Simulation summary

RPBE predicts that BaFeF4 (No. 36) (remark: doubtful: the gap is so narrow that the bands may be crossed or inverted) has a calculated VBM–CBM gap of 0.1 eV. LDA (VWN) gives rocksalt ZnO (No. 225) a calculated VBM–CBM gap of 0.7 eV. In the lab, ZnO (phase not stated) shows a band gap of 3.44 eV (direct, extrapolated to 0 K). B3LYP gives CoZnTe2 (P-4m2) (+3% biaxial strain in the (001) plane, other dimensions held) a calculated VBM–CBM gap of 2.4 eV. r2SCAN gives ordered MgS0.5Se0.5 (No. 115) (under biaxial strain of +2.4% in the (001) plane) a calculated VBM–CBM gap of 3.4 eV. r2SCAN gives Ta2Nb2WC5 (No. 166) a calculated VBM–CBM gap of 0.0 eV. SCAN predicts that ZrPtS4 (No. 12) (+0.8% uniaxial deformation along [001]) has a calculated VBM–CBM gap of 0.7 eV. r2SCAN gives Si5C7 (No. 8) (under biaxial strain of -1% in the (010) plane) a calculated VBM–CBM gap of 0.0 eV. r2SCAN predicts that Y3ScIn2N6 (No. 47) (under biaxial strain of +1% in the (001) plane) has a calculated VBM–CBM gap of 0.7 eV. HSE06@PBE gives BaSrHf2O6 (No. 123) a calculated VBM–CBM gap of 5.4 eV. PBE gives ordered Hf0.75Ti0.25S2 (No. 121) (at 3 gigapascals) a calculated VBM–CBM gap of 0.6 eV. HSE06@PBE gives Nb2O5 (No. 25) a calculated VBM–CBM gap of 3.3 eV. Measurements on Nb2O5 (phase not stated) find a band gap of 3.4 eV (n-type). optB88-vdW predicts that Rb3NbO8 (I-42m) (-1.5% biaxial strain in the (100) plane) has a calculated VBM–CBM gap of 2.9 eV.